First-principles data

When the gas-phase ligand exchange GaF3 + Si(CH3)3(N(CH3)2) → Ga(N(CH3)2)F2 + SiF(CH3)3 is calculated with ωB97X-D3(BJ), the entropy of the singlet transition state relative to the separated reactants at 298 K and 1 bar is -205.2 J/(mol K) and the zero-point energy of the singlet transition state relative to the separated reactants is 10.0 kJ mol⁻¹.
We ran ωB97X-D3(BJ) on the gas-phase protolysis W(CH3O)F5 + CH3OH → W(CH3O)2F4 + HF and found that its entropy of the singlet transition state relative to the separated reactants at 298 K and 1 bar is -186.2 J/(mol K) and its zero-point energy of the singlet transition state relative to the separated reactants is 1.8 kJ mol⁻¹.
When the gas-phase oxidative addition TaHCp2 + NH3 → TaH2(NH2)Cp2 is calculated with ωB97X-D3(BJ), the entropy of the singlet transition state relative to the separated reactants at 298 K and 1 bar is -160.5 J/(mol K) and the zero-point energy of the singlet transition state relative to the separated reactants is -0.9 kJ mol⁻¹.
We ran ωB97X-D3(BJ) on the protolytic elimination of HBr from BBr2F + HF to form BBrF2 in the gas phase and found that its entropy of the singlet transition state relative to the separated reactants at 298 K and 1 bar is -137.9 J/(mol K) and its zero-point energy of the singlet transition state relative to the separated reactants is -3.5 kJ mol⁻¹.
When the bimolecular gas-phase exchange WBr5 + SiH(CH3)3 → WHBr4 + SiBr(CH3)3 is calculated with ωB97X-D3(BJ), the activation entropy at 298 K and 1 bar relative to the separated reactants on the doublet surface is -184.2 J/(mol K) and the zero-point energy correction to the activation enthalpy from separated reactants (doublet pathway) is 4.3 kJ mol⁻¹.
When the gas-phase protolysis Pt(MeCp)(CH3)3 + CH3SH → Pt(CH3S)(MeCp)(CH3)2 + CH4 is calculated with ωB97X-D3(BJ), the entropy of the singlet transition state relative to the separated reactants at 298 K and 1 bar is -174.3 J/(mol K) and the zero-point energy of the singlet transition state relative to the separated reactants is -4.2 kJ mol⁻¹.
When the gas-phase abstraction Rh(Me-amd)(CO)2 + Br → Rh(CH3NC(CH2)NCH3)(CO)2 + HBr (Me-amd: N,N'-dimethylacetamidinate) is calculated with ωB97X-D3(BJ), the activation entropy at 298 K and 1 bar relative to the separated reactants on the doublet surface is -126.3 J/(mol K) and the zero-point energy correction to the activation enthalpy from separated reactants (doublet pathway) is -19.3 kJ mol⁻¹.
When the gas-phase ligand exchange CrO2Cl2 + SiH(CH3)3 → CrH(O)2Cl + SiCl(CH3)3 is calculated with ωB97X-D3(BJ), the entropy of the singlet transition state relative to the separated reactants at 298 K and 1 bar is -171.1 J/(mol K) and the zero-point energy of the singlet transition state relative to the separated reactants is 3.3 kJ mol⁻¹.
When the abstraction Al(C2H5)3(g) + CF3(g) → Al(C2H4)(C2H5)2(g) + CHF3(g) is calculated with ωB97X-D3(BJ), the activation entropy at 298 K and 1 bar relative to the separated reactants on the doublet surface is -170.7 J/(mol K) and the zero-point energy correction to the activation enthalpy from separated reactants (doublet pathway) is -9.5 kJ mol⁻¹.
When the reaction of WO2Cl2 with SiH2Cl2 to form WO2(SiHCl2)Cl and HCl in the gas phase is calculated with ωB97X-D3(BJ), the entropy of the singlet transition state relative to the separated reactants at 298 K and 1 bar is -162.5 J/(mol K) and the zero-point energy of the singlet transition state relative to the separated reactants is -6.0 kJ mol⁻¹.
When the protolytic elimination of HCl from Mo(OH)Cl4 + H2O to form Mo(OH)2Cl3 in the gas phase is calculated with ωB97X-D3(BJ), the activation entropy at 298 K and 1 bar relative to the separated reactants on the doublet surface is -161.2 J/(mol K) and the zero-point energy correction to the activation enthalpy from separated reactants (doublet pathway) is -1.9 kJ mol⁻¹.
We ran ωB97X-D3(BJ) on the gas-phase oxidative addition TaHCp2 + CH3OH → TaH2(CH3O)Cp2 and found that its entropy of the singlet transition state relative to the separated reactants at 298 K and 1 bar is -184.9 J/(mol K) and its zero-point energy of the singlet transition state relative to the separated reactants is -2.3 kJ mol⁻¹.